{"compound": "monoclinic KAgMn2Br6", "space_group": "C2/c", "method": "r2SCAN+U+rVV10", "EFG V_zz (Mn) [×10²¹ V/m²]": -1.28, "electric field gradient asymmetry η at the manganese nucleus": 0.98, "magnitude of the Mn quadrupole coupling constant [MHz]": 10.2, "highest Mn NQR frequency [MHz]": 2.71}
{"compound": "rhombohedral Mn2Ru4GaGe", "space_group": "R-3m", "method": "r2SCAN meta-GGA", "EFG V_zz (Mn) [×10²¹ V/m²]": -0.22, "electric field gradient asymmetry η at the manganese nucleus": 0.00, "magnitude of the Mn quadrupole coupling constant [MHz]": 1.80, "highest Mn NQR frequency [MHz]": 0.539, "EFG V_zz (Ga) [×10²¹ V/m²]": 0.40, "electric field gradient asymmetry η at the gallium nucleus": 0.00}
{"compound": "K3CuP2S7", "space_group": "P21/c", "method": "r2SCAN+rVV10", "EFG V_zz (Cu) [×10²¹ V/m²]": 8.80, "electric field gradient asymmetry η at the copper nucleus": 0.01, "magnitude of the Cu quadrupole coupling constant [MHz]": 46.8, "highest Cu NQR frequency [MHz]": 23.4}
{"compound": "rhombohedral Y6ZrO12", "space_group": "R-3", "method": "r2SCAN meta-GGA", "EFG V_zz (Y) [×10²¹ V/m²]": 4.99, "electric field gradient asymmetry η at the yttrium nucleus": 0.80, "EFG V_zz (Zr) [×10²¹ V/m²]": 14.3, "electric field gradient asymmetry η at the zirconium nucleus": 0.22, "magnitude of the Zr quadrupole coupling constant [MHz]": 61.0, "highest Zr NQR frequency [MHz]": 18.1}
{"compound": "orthorhombic MoRuB", "space_group": "Pnma", "method": "r2SCAN meta-GGA", "EFG V_zz (Mo) [×10²¹ V/m²]": 5.21, "electric field gradient asymmetry η at the molybdenum nucleus": 0.55, "magnitude of the Mo quadrupole coupling constant [MHz]": 2.77, "highest Mo NQR frequency [MHz]": 0.789, "EFG V_zz (Ru) [×10²¹ V/m²]": -8.75, "electric field gradient asymmetry η at the ruthenium nucleus": 0.39}
{"compound": "triclinic FrSbBrF3", "space_group": "P-1", "method": "r2SCAN meta-GGA", "EFG V_zz (Br) [×10²¹ V/m²]": -11.1, "electric field gradient asymmetry η at the bromine nucleus": 0.17, "magnitude of the Br quadrupole coupling constant [MHz]": 82.6, "highest Br NQR frequency [MHz]": 41.5}
{"compound": "orthorhombic Sr4CoHfO8", "space_group": "Cmmm", "method": "r2SCAN+U", "EFG V_zz (Co) [×10²¹ V/m²]": 13.0, "electric field gradient asymmetry η at the cobalt nucleus": 0.93, "magnitude of the Co quadrupole coupling constant [MHz]": 132, "highest Co NQR frequency [MHz]": 25.6, "EFG V_zz (Hf) [×10²¹ V/m²]": -10.7, "electric field gradient asymmetry η at the hafnium nucleus": 0.04}
{"compound": "orthorhombic stannous telluride", "space_group": "Cmcm", "method": "r2SCAN+rVV10", "EFG V_zz (Sn) [×10²¹ V/m²]": -9.68, "electric field gradient asymmetry η at the tin nucleus": 0.04}
{"compound": "tetragonal SrAg2In2", "space_group": "I4/mmm", "method": "r2SCAN meta-GGA", "EFG V_zz (In) [×10²¹ V/m²]": -4.92, "electric field gradient asymmetry η at the indium nucleus": 0.00, "magnitude of the In quadrupole coupling constant [MHz]": 91.8, "highest In NQR frequency [MHz]": 15.3}
{"compound": "cubic PdAsTe", "space_group": "P213", "method": "r2SCAN meta-GGA", "EFG V_zz (As) [×10²¹ V/m²]": 13.2, "electric field gradient asymmetry η at the arsenic nucleus": 0.00, "magnitude of the As quadrupole coupling constant [MHz]": 99.6, "highest As NQR frequency [MHz]": 49.8, "EFG V_zz (Te) [×10²¹ V/m²]": 13.2, "electric field gradient asymmetry η at the tellurium nucleus": 0.00}
{"compound": "InP", "space_group": "P42/mnm", "method": "r2SCAN+rVV10", "EFG V_zz (In) [×10²¹ V/m²]": 5.78, "electric field gradient asymmetry η at the indium nucleus": 0.12, "magnitude of the In quadrupole coupling constant [MHz]": 108, "highest In NQR frequency [MHz]": 18.0, "EFG V_zz (P) [×10²¹ V/m²]": 0.50, "electric field gradient asymmetry η at the phosphorus nucleus": 0.45}
{"compound": "cubic lead hafnium oxide", "space_group": "Pm-3m", "method": "r2SCAN meta-GGA", "EFG V_zz (Pb) [×10²¹ V/m²]": 0.00, "EFG V_zz (Hf) [×10²¹ V/m²]": 0.00, "EFG V_zz (O) [×10²¹ V/m²]": -2.24, "electric field gradient asymmetry η at the oxygen nucleus": 0.00, "magnitude of the O quadrupole coupling constant [MHz]": 1.39, "highest O NQR frequency [MHz]": 0.416}
{"compound": "orthorhombic PdAu5In2", "space_group": "Pbam", "method": "r2SCAN meta-GGA", "EFG V_zz (Pd) [×10²¹ V/m²]": -5.16, "electric field gradient asymmetry η at the palladium nucleus": 0.13, "magnitude of the Pd quadrupole coupling constant [MHz]": 82.3, "highest Pd NQR frequency [MHz]": 24.6, "EFG V_zz (In) [×10²¹ V/m²]": 1.25, "electric field gradient asymmetry η at the indium nucleus": 0.08}
{"compound": "orthorhombic Y6PdTe2", "space_group": "Pnma", "method": "r2SCAN+rVV10", "EFG V_zz (Pd) [×10²¹ V/m²]": 10.4, "electric field gradient asymmetry η at the palladium nucleus": 0.85, "magnitude of the Pd quadrupole coupling constant [MHz]": 166, "highest Pd NQR frequency [MHz]": 44.9}
{"compound": "tetragonal BaPtSi3", "space_group": "I4mm", "method": "r2SCAN meta-GGA", "EFG V_zz (Ba) [×10²¹ V/m²]": 3.58, "electric field gradient asymmetry η at the barium nucleus": 0.00, "magnitude of the Ba quadrupole coupling constant [MHz]": 20.4, "highest Ba NQR frequency [MHz]": 10.2}
{"compound": "orthorhombic BaAgIn2Sn", "space_group": "Imm2", "method": "r2SCAN meta-GGA", "EFG V_zz (Sn) [×10²¹ V/m²]": -6.55, "electric field gradient asymmetry η at the tin nucleus": 0.63}
{"compound": "CaAu4Al8Si", "space_group": "P4mm", "method": "r2SCAN meta-GGA", "EFG V_zz (Ca) [×10²¹ V/m²]": 2.11, "electric field gradient asymmetry η at the calcium nucleus": 0.00, "magnitude of the Ca quadrupole coupling constant [MHz]": 2.08, "highest Ca NQR frequency [MHz]": 0.446, "EFG V_zz (Si) [×10²¹ V/m²]": -1.42, "electric field gradient asymmetry η at the silicon nucleus": 0.00}
{"compound": "tetragonal Ti2VCuN", "space_group": "P4/mmm", "method": "r2SCAN meta-GGA", "EFG V_zz (Ti) [×10²¹ V/m²]": -8.27, "electric field gradient asymmetry η at the titanium nucleus": 0.06, "magnitude of the Ti quadrupole coupling constant [MHz]": 49.4, "highest Ti NQR frequency [MHz]": 10.6, "EFG V_zz (V) [×10²¹ V/m²]": -9.53, "electric field gradient asymmetry η at the vanadium nucleus": 0.00}
{"compound": "tetragonal VRhZn", "space_group": "P4/nmm", "method": "r2SCAN meta-GGA", "EFG V_zz (Zn) [×10²¹ V/m²]": -1.05, "electric field gradient asymmetry η at the zinc nucleus": 0.00, "magnitude of the Zn quadrupole coupling constant [MHz]": 3.11, "highest Zn NQR frequency [MHz]": 0.932}
{"compound": "orthorhombic uranyl tellurite", "space_group": "Pbcm", "method": "r2SCAN+rVV10", "EFG V_zz (U) [×10²¹ V/m²]": 86.1, "electric field gradient asymmetry η at the uranium nucleus": 0.72, "EFG V_zz (Te) [×10²¹ V/m²]": -52.3, "electric field gradient asymmetry η at the tellurium nucleus": 0.27}
{"compound": "orthorhombic TiPdSi", "space_group": "Pnma", "method": "r2SCAN meta-GGA", "EFG V_zz (Ti) [×10²¹ V/m²]": -1.51, "electric field gradient asymmetry η at the titanium nucleus": 0.22, "magnitude of the Ti quadrupole coupling constant [MHz]": 9.00, "highest Ti NQR frequency [MHz]": 1.92, "EFG V_zz (Si) [×10²¹ V/m²]": 1.00, "electric field gradient asymmetry η at the silicon nucleus": 0.86}
{"compound": "Mg3Au3Ga2", "space_group": "C2/m", "method": "r2SCAN meta-GGA", "EFG V_zz (Ga) [×10²¹ V/m²]": -6.76, "electric field gradient asymmetry η at the gallium nucleus": 0.38, "magnitude of the Ga quadrupole coupling constant [MHz]": 27.9, "highest Ga NQR frequency [MHz]": 14.3}
{"compound": "Sr4AsSe2Cl", "space_group": "I4/mmm", "method": "r2SCAN+rVV10", "EFG V_zz (Cl) [×10²¹ V/m²]": 0.26, "electric field gradient asymmetry η at the chlorine nucleus": 0.00, "magnitude of the Cl quadrupole coupling constant [MHz]": 0.519, "highest Cl NQR frequency [MHz]": 0.260}
{"compound": "orthorhombic Sr2Pd6PTe", "space_group": "Pmmn", "method": "r2SCAN meta-GGA", "EFG V_zz (Te) [×10²¹ V/m²]": -13.5, "electric field gradient asymmetry η at the tellurium nucleus": 0.96}